Si(111), with one H on each top Si atom, F atom (in HF, which has no bond to the surface; bonded to H; donating an H bond to F) of reacted XeF2 (split into Xe (with no bond to the surface), F (on Si) and HF (with H from the slab, with no bond to the surface)), coverage 0.87 per nm² / r²SCAN+rVV10 (remark: other products may be lower) / bond length F-H: 0.93 Å / hydrogen-bond length from H to its acceptor (donated to F): 1.72 Å / height above the adsorbate-free surface's top heavy atom: 3.0 Å
amorphous Al2O3 surface with OH at an areal density of 7.2 nm⁻², F atom (in HF, which has no bond to the surface; bonded to H; donating an H bond to O) of reacted SF4 (split into F2OS (with O from the slab, with no bond to the surface), HF (with H from the slab, with no bond to the surface) and F (on Al)), surface coverage 0.90 nm⁻² / r²SCAN+rVV10 (remark: one small patch, and a learned potential made the glass; the surface is metastable, as it has a lower form; other products may be lower) / bond length F-H: 0.97 Å / hydrogen-bond length from H to its acceptor (donated to O): 1.53 Å / height above the adsorbate-free surface's top heavy atom: -0.1 Å
monoclinic HfO2(-111) hydroxylated to 2.3 bridged and 2.3 terminal OH groups/nm², F atom (bonded to H, and to Hf of the surface; donating an H bond to O) of intact adsorbed HF, surface coverage 0.76 nm⁻² / r²SCAN+rVV10 (remark: at best metastable, as a reacted form is lower) / bond length F-H: 0.99 Å / bond length F-Hf (to the surface): 2.30 Å / hydrogen-bond length from H to its acceptor (donated to O): 1.55 Å / height above the adsorbate-free surface's top heavy atom: 0.3 Å
amorphous Si3N4 with NH2 and NH surface densities of 4.3 and 4.3 nm⁻², respectively, F atom (in HF, which has no bond to the surface; bonded to H; accepting an H bond from N, donating an H bond to F) of reacted NF3 (split into N2 (with N from the slab, with no bond to the surface), 2 × F (on Si) and HF (with H from the slab, with no bond to the surface)), surface coverage 0.86 nm⁻² / r²SCAN+rVV10 (remark: one small patch, and a learned potential made the glass; the surface is metastable, as it has a lower form; other products may be lower) / bond length F-H: 0.96 Å / hydrogen-bond length from H to its acceptor (accepted from N): 2.12 Å / hydrogen-bond length from H to its acceptor (donated to F): 1.48 Å / height above the adsorbate-free surface's top heavy atom: -0.3 Å